Computed values

Compound; System; Theory; Remark; Isotropic 14N hyperfine splitting constant of the atom bearing the most spin density, in the 0 charge state [MHz]
O vacancy with added N near the amorphous Al2O3/amorphous InGaZnO4 interface; 2.0 angstroms inside the Al2O3 (amorphous) from interface 2; hybrid DFT (HSE06); "one site in one model; this method missed its lab check"; 28.9